Calculations on tetragonal BaScSiF (space group P4/nmm) (-1.5% (100) biaxial strain) with WC yield a computed band gap of 0.5 eV.

Calculations on tetragonal Li2BaAsP (space group I4mm) with PET-OMat-S (machine-learned potential) yield a bulk modulus of 45 GPa.

With PET-OMat-S (machine-learned potential), we obtain for tetragonal ZrW2Mo5 (space group I4/mmm) (lattice parameters set to TaW2Mo5 values) (remark: without LO-TO splitting) a highest zone-center phonon of 265 cm-1.

With PET-OMAD-S (machine-learned potential), we obtain for tetragonal NaAgS (space group P4/nmm) (remark: without LO-TO splitting) a highest zone-center phonon of 243 cm-1.